fully quasi-harmonic phonons in HSE06 (with r2SCAN's k-mesh correction) run on rhombohedral GaSiPN4 [#146] finished: mean linear thermal expansion at 300 K in the full quasi-harmonic approximation by HSE06 = 1.5 10⁻⁶/K